MgHg3STe3 (Amm2) / optPBE-vdW / enthalpy of formation: -0.3 eV per atom
Al2Hf2O7 (C2/m) / HSE06 hybrid DFT / enthalpy of formation: -3.2 eV per atom
Bi2 Cd1 Hf1 O6 (R3, #146) / r2SCAN meta-GGA / enthalpy of formation: -2.0 eV per atom
Ag1 K5 O2 S1 (P4/mmm, #123) / HSE06 hybrid DFT / enthalpy of formation: -1.0 eV per atom
NbRuPt2 (P4/mmm) / DFT-LDA / enthalpy of formation: -0.6 eV per atom
Cl3 Cs1 In1 (Fm-3m, #225) / PBEsol+D3(BJ) (remark: doubtful: it includes the strain energy of another functional's geometry) / enthalpy of formation: -1.6 eV per atom
Cd2 Co1 Sn1 (P63/mmc, #194) / DFT (PBEsol) / enthalpy of formation: 0.0 eV per atom
Br6 Ni1 Pd1 (R-3, #148) / mBEEF (remark: not the ground state; doubtful: it includes the strain energy of another functional's geometry) / enthalpy of formation: -0.4 eV per atom
Al4 Ba1 Ca1 Pd2 (Amm2, #38) / PET-OMAD-S (machine-learned potential) / enthalpy of formation: -0.6 eV per atom
ZrTa3Si4Te4 (I4mm) / DFT-LDA / enthalpy of formation: -0.5 eV per atom
In1 Ni3 Sn2 (P6/mmm, #191) / rSCAN (remark: doubtful: it includes the strain energy of another functional's geometry) / enthalpy of formation: -0.2 eV per atom
Au1 Ba1 (P63/mmc, #194) / r2SCAN meta-GGA / enthalpy of formation: -0.7 eV per atom